Simulation summary

niobium replacing one silicon atom in the topmost atomic plane of the nickel/silicon-terminated (010) surface of NiSi (lattice parameters b < a < c) was studied in r2SCAN+rVV10 on rescaled rev-vdW-DF2 geometries (remark: the same calculation in rev-vdW-DF2 missed its lab check on pure metals), where its formation energy of substitutional Nb on the Si site (referenced to the elemental solids) equals 1.12 eV and its segregation energy relative to the equivalent site 5.0 Å below the surface (negative if this site is favored) equals -0.86 eV.